r2SCAN+D3(BJ) run on Sb2OS2 in C2/m, 2D sheet, number of layers: 2 finished: mean nearest-neighbour distance = 2.280 Å, out-of-plane distance between the outermost atoms = 8.578 Å, average spacing between adjacent layers = 5.382 Å
GGA-PBE run on pyrite CuS2(001) surface, 5.8 Å slab finished: surface energy per unit area = 0.19 J m⁻²
DFT-LDA run on CdCl2-type MgCl2, 2D sheet, 1-layer-thick film finished: CBM depth below vacuum = 2.58 eV
GGA-PBE run on BaCd2SbBi in P3m1 finished: lattice constant a = 4.933 Å, c lattice constant = 8.220 Å, mass density = 6.642 g/cm^3, mean nearest-neighbour distance = 3.094 Å, separation of the closest pair of atoms = 2.969 Å